1. cubic MgPd2Sb(110) (#225), 9.1 Å slab: r2SCAN (remark: doubtful) density of states within about 0.2 eV of the Fermi level 0.315 states/eV per atom
2. Fe4Ir (I4/m), (110) surface, 9.1 Å film: PBEsol+DMFT largest lasting moment of a d shell in the paramagnet 2.721 μB, largest instantaneous moment of a d shell 2.888 μB
3. monoclinic Sc6Zr2O(100) (#12), 5.8 Å slab: LDA density of states within about 0.2 eV of the Fermi level 1.297 states/eV per atom
4. cubic TiMn2Sb(110) (#225), 6.4 Å slab: vdW-DF2 (remark: doubtful) work function 4.02 eV